Calculated properties

## HCl/CoSi₂(111) adsorption system, bare substrate with Si-Co-Si trilayer termination, non-dissociative adsorption, θ = 0.91 nm⁻²
r2SCAN+rVV10 results
closest nonbonded contact between adsorbate H and surface Co: 2.71 Å
largest change in chlorine-hydrogen bond length on adsorption: 0.019 Å

## BuSH adsorbed on Co(0001), with a full layer of H in fcc hollows, non-dissociative adsorption, θ = 1.19 nm⁻²
r2SCAN+rVV10 results
closest nonbonded contact between adsorbate H and surface Co: 2.94 Å